Computed values

PbBrI (space group R3m) was studied in LDA (VWN), where its computed smallest direct gap equals 2.224 eV. Within HSE06@PBE, GaAlPSb(112̄0) (space group R3m) (t_film = 8.3 Å) is found to have a computed smallest direct gap of 1.710 eV. Within HSE03, Al2TeSe (space group R3m) is found to have a computed smallest direct gap of 1.849 eV. TiO2 (space group Pnma) was studied in DFT (PBEsol), where its computed smallest direct gap equals 3.332 eV. As measured, TiO2 (anatase, I41/amd) has a smallest direct gap of 3.5 eV.